Ta(NMe2)5 adsorbed on GaN(0001), with NH2 on three in four of the top Ga atoms and NH3 on the rest, 0.95 intact molecules per nm² by r²SCAN+rVV10 (remark: the slab has an unscreened polarization field) => closest nonbonded H···H contact between adsorbate and surface 2.15 Å, largest Δd(Ta-N) on adsorption 0.010 Å